- KMo3S3 in P6_3/m: r2SCAN minimum ħω_p over polarizations 0.03 eV, total solar absorptance of a smooth, flat surface 65 %, Q_LSP (−ε′/ε″) at 633 nm 0.00, reflectance at 633 nm 34 %, visible light transmittance of a film 10 nm thick 47 %, 633 nm reflectivity contrast between light polarizations 8 points